DFT results

formula; symmetry; theory; remark; energy of mixing from PbSe2 and PbS2 in the I4/mcm structure [meV/atom]
PbSeS; #46; r²SCAN; doubtful: the cell and its end members may not have kept one structure; 14.23